GGA-PBEsol run on tetragonal La2NBi [#129], (100) slab, 4.8 Å thick film finished: ionization potential = 3.06 eV
DFT-LDA run on tetragonal Ti4GeSi [#124], neutral vacancy on the Ge sublattice, 24-atom supercell finished: density of states within about 0.4 eV of the Fermi level = 0.851 states/eV per atom
GGA-PBEsol run on tetragonal La8Rh5Ag [#82] finished: density of states within about 0.4 eV of the Fermi level = 0.627 states/eV per atom
r²SCAN run on monoclinic MnCo4Pd [#10], (110) slab, 8.9 Å thick film finished: surface energy = 2.04 J/m²
PET-OMat-S (machine-learned potential) run on Y5InSe4 [I4/m] finished: bulk modulus = 65 GPa
r²SCAN run on tetragonal VFe4Pt5 [#123] finished: lattice constant a = 2.725 Å, lattice constant c = 18.75 Å, density = 14.90 g/cm³, mean distance to the nearest neighbour = 2.679 Å, shortest distance between two atoms = 2.675 Å
optB86b-vdW run on cubic RhZn7 [#225] finished: density of states within about 0.4 eV of the Fermi level = 0.342 states/eV per atom
GGA-PBEsol run on monoclinic Hf2Ti6C5 [#8] finished: density of states within about 0.4 eV of the Fermi level = 0.492 states/eV per atom